Calculated properties

Compound, Symmetry, Method, Remark, Result
Ba3SiO5, I4/mcm, DFT (r2SCAN), -, rms displacement along one axis at 298 K (Ba) 0.093 Å; rms displacement along one axis at 298 K (Si) 0.076 Å; rms displacement along one axis at 298 K (O) 0.118 Å
beta-LiAg, Pm3̄m, DFT (r2SCAN), -, rms displacement along one axis at 298 K (Li) 0.174 Å; rms displacement along one axis at 298 K (Ag) 0.170 Å
tetragonal Sc₃MgRu₂, P4/mmm, DFT (r2SCAN), -, rms displacement along one axis at 298 K (Sc) 0.082 Å; rms displacement along one axis at 298 K (Mg) 0.106 Å; rms displacement along one axis at 298 K (Ru) 0.075 Å
KBiTe2, R-3m, r2SCAN+rVV10, -, rms displacement along one axis at 298 K (K) 0.149 Å; rms displacement along one axis at 298 K (Bi) 0.124 Å; rms displacement along one axis at 298 K (Te) 0.118 Å
trigonal Li₂SiF₆, P321, DFT (r2SCAN), -, rms displacement along one axis at 298 K (Li) 0.127 Å; rms displacement along one axis at 298 K (Si) 0.082 Å; rms displacement along one axis at 298 K (F) 0.104 Å
Nd2O2(O2), C2/m, DFT (r2SCAN), -, rms displacement along one axis at 298 K (Nd) 0.065 Å; rms displacement along one axis at 298 K (O) 0.081 Å
double perovskite Sr₂YOsO₆, -, DFT (r2SCAN), -, rms displacement along one axis at 298 K (Sr) 0.088 Å; rms displacement along one axis at 298 K (Y) 0.061 Å; rms displacement along one axis at 298 K (Os) 0.051 Å; rms displacement along one axis at 298 K (O) 0.089 Å
rhombohedral HgGa₂Se₂, R3̄m, r2SCAN+rVV10, At 298 K the displacement of Hg is too large for harmonic theory to hold, rms displacement along one axis at 298 K (Hg) 0.405 Å; rms displacement along one axis at 298 K (Ga) 0.120 Å; rms displacement along one axis at 298 K (Se) 0.119 Å
monoclinic AmI₂, P2₁/c, r2SCAN+rVV10, -, rms displacement along one axis at 298 K (Am) 0.136 Å; rms displacement along one axis at 298 K (I) 0.144 Å
Sr3TeSe2, P-3m1, r2SCAN+rVV10, -, rms displacement along one axis at 298 K (Sr) 0.099 Å; rms displacement along one axis at 298 K (Te) 0.098 Å; rms displacement along one axis at 298 K (Se) 0.097 Å
trigonal Mn₂PdO₆, P3̄1m, r2SCAN+U+rVV10, -, rms displacement along one axis at 298 K (Mn) 0.068 Å; rms displacement along one axis at 298 K (Pd) 0.064 Å; rms displacement along one axis at 298 K (O) 0.077 Å
rhombohedral MgFe₂SnO₆, R3, r2SCAN+U, -, rms displacement along one axis at 298 K (Mg) 0.071 Å; rms displacement along one axis at 298 K (Fe) 0.063 Å; rms displacement along one axis at 298 K (Sn) 0.057 Å; rms displacement along one axis at 298 K (O) 0.070 Å
tetragonal BaScSe₂F, P4/mmm, DFT (r2SCAN), -, rms displacement along one axis at 298 K (Ba) 0.114 Å; rms displacement along one axis at 298 K (Sc) 0.081 Å; rms displacement along one axis at 298 K (Se) 0.097 Å; rms displacement along one axis at 298 K (F) 0.121 Å
KH3F4, R-3c, DFT (r2SCAN), -, rms displacement along one axis at 298 K (K) 0.164 Å; rms displacement along one axis at 298 K (H) 0.199 Å; rms displacement along one axis at 298 K (F) 0.197 Å
monoclinic Ba₂GeSe₄, P2₁/m, r2SCAN+rVV10, -, rms displacement along one axis at 298 K (Ba) 0.128 Å; rms displacement along one axis at 298 K (Ge) 0.110 Å; rms displacement along one axis at 298 K (Se) 0.133 Å
Rb2SiS3, C2/m, r2SCAN+rVV10, -, rms displacement along one axis at 298 K (Rb) 0.163 Å; rms displacement along one axis at 298 K (Si) 0.122 Å; rms displacement along one axis at 298 K (S) 0.151 Å
trigonal CaMg₂P₂, P3̄m1, DFT (r2SCAN), -, rms displacement along one axis at 298 K (Ca) 0.094 Å; rms displacement along one axis at 298 K (Mg) 0.091 Å; rms displacement along one axis at 298 K (P) 0.082 Å
Na2WO4, Fd-3m, DFT (r2SCAN), -, rms displacement along one axis at 298 K (Na) 0.108 Å; rms displacement along one axis at 298 K (W) 0.079 Å; rms displacement along one axis at 298 K (O) 0.102 Å
rhombohedral RbCeSe₂, R3̄m, r2SCAN+rVV10, -, rms displacement along one axis at 298 K (Rb) 0.131 Å; rms displacement along one axis at 298 K (Ce) 0.092 Å; rms displacement along one axis at 298 K (Se) 0.101 Å
monoclinic SrMgP₃O₂N₅, P2₁/c, DFT (r2SCAN), -, rms displacement along one axis at 298 K (Sr) 0.091 Å; rms displacement along one axis at 298 K (Mg) 0.076 Å; rms displacement along one axis at 298 K (P) 0.058 Å; rms displacement along one axis at 298 K (O) 0.081 Å; rms displacement along one axis at 298 K (N) 0.077 Å
topaz (Al₂SiO₄F₂), -, DFT (r2SCAN), -, rms displacement along one axis at 298 K (Al) 0.056 Å; rms displacement along one axis at 298 K (Si) 0.050 Å; rms displacement along one axis at 298 K (O) 0.062 Å; rms displacement along one axis at 298 K (F) 0.077 Å
Ta3SiC, Cmcm, DFT (r2SCAN), -, rms displacement along one axis at 298 K (Ta) 0.052 Å; rms displacement along one axis at 298 K (Si) 0.059 Å; rms displacement along one axis at 298 K (C) 0.059 Å
orthorhombic Ca₂RuO₄, Pbca, DFT (r2SCAN), -, rms displacement along one axis at 298 K (Ca) 0.085 Å; rms displacement along one axis at 298 K (Ru) 0.063 Å; rms displacement along one axis at 298 K (O) 0.086 Å
HoSF, P4/nmm, DFT (r2SCAN), -, rms displacement along one axis at 298 K (Ho) 0.068 Å; rms displacement along one axis at 298 K (S) 0.072 Å; rms displacement along one axis at 298 K (F) 0.086 Å
rhombohedral SmCuO₂, R3̄m, DFT (r2SCAN), -, rms displacement along one axis at 298 K (Sm) 0.098 Å; rms displacement along one axis at 298 K (Cu) 0.118 Å; rms displacement along one axis at 298 K (O) 0.094 Å
Cu3GeO4, Pmn21, DFT (r2SCAN), -, rms displacement along one axis at 298 K (Cu) 0.117 Å; rms displacement along one axis at 298 K (Ge) 0.086 Å; rms displacement along one axis at 298 K (O) 0.103 Å
VAu2, Immm, DFT (r2SCAN), -, rms displacement along one axis at 298 K (V) 0.080 Å; rms displacement along one axis at 298 K (Au) 0.082 Å
CdZnO2, Pna21, DFT (r2SCAN), -, rms displacement along one axis at 298 K (Cd) 0.108 Å; rms displacement along one axis at 298 K (Zn) 0.096 Å; rms displacement along one axis at 298 K (O) 0.101 Å
orthorhombic Lu₂TiO₅, Pnma, DFT (r2SCAN), -, rms displacement along one axis at 298 K (Lu) 0.063 Å; rms displacement along one axis at 298 K (Ti) 0.058 Å; rms displacement along one axis at 298 K (O) 0.076 Å
triclinic Ca₂TiMoO₆, P1̄, r2SCAN+U, -, rms displacement along one axis at 298 K (Ca) 0.082 Å; rms displacement along one axis at 298 K (Ti) 0.066 Å; rms displacement along one axis at 298 K (Mo) 0.052 Å; rms displacement along one axis at 298 K (O) 0.079 Å
monoclinic CuZnF₄, C2/c, DFT (r2SCAN), -, rms displacement along one axis at 298 K (Cu) 0.100 Å; rms displacement along one axis at 298 K (Zn) 0.097 Å; rms displacement along one axis at 298 K (F) 0.117 Å
tetragonal SnF₄, I4₁/a, DFT (r2SCAN), -, rms displacement along one axis at 298 K (Sn) 0.081 Å; rms displacement along one axis at 298 K (F) 0.100 Å